SnWS3Se in P3m1 was studied in PBEsol, where its average DOS within approximately ±0.2 eV of the Fermi level equals 0.213 states/eV per atom. Within r2SCAN, MoWN2 in P-6m2 (+2.4% biaxial strain in the (10-10) plane) is found to have an average DOS within approximately ±0.2 eV of the Fermi level of 0.552 states/eV per atom.